the cleavage of the Si–O bond in Si(OH)3-OH by aqueous HF2⁻ (6 extra explicit H2O, [etchant] = 1 M, associative pathway) was studied in PBE0-D3(BJ)/SMD//B3LYP-D4 (remark: this method missed its lab check), where its Gibbs free energy of the reactant complex relative to the separated reactants at 25 °C equals 9.6 kJ/mol, its ΔG‡(TS1) vs. separated reactants (Si–F formation, 25 °C) equals 50.8 kJ/mol, its free-energy difference at 25 °C (first intermediate, an adduct, minus separated reactants) equals 38.4 kJ/mol, its ΔG(IM2) relative to isolated reactants (adduct, T = 25 °C) equals 26.0 kJ/mol, its TS3 free energy vs. free reactants (Si-O bond rupture, 25 °C) equals 32.8 kJ/mol and its ΔG of the product complex vs. separated reactants (25 °C) equals -8.2 kJ/mol. aqueous-phase scission of the germanium–oxygen bond in Ge(OH)3-OGe(OH)3 (a molecular model for GeO2) by the HF2⁻ ion (6 extra explicit H2O, [etchant] = 1 M, associative pathway) was studied in LC-ωPBE-D3(BJ)/SMD//B3LYP-D4 (remark: this method missed its lab check), where its Gibbs free energy of the reactant complex relative to the separated reactants at 25 °C equals 9.5 kJ/mol, its ΔG‡(TS1) vs. separated reactants (Ge–F formation, 25 °C) equals 19.7 kJ/mol, its free-energy difference at 25 °C (first intermediate, an adduct, minus separated reactants) equals 6.0 kJ/mol, its free energy of the hydrogen-transfer transition state TS2 with respect to the isolated reactants at 25 °C equals 17.4 kJ/mol, its ΔG(IM2) relative to isolated reactants (adduct, T = 25 °C) equals 18.3 kJ/mol and its ΔG of the product complex vs. separated reactants (25 °C) equals -14.8 kJ/mol.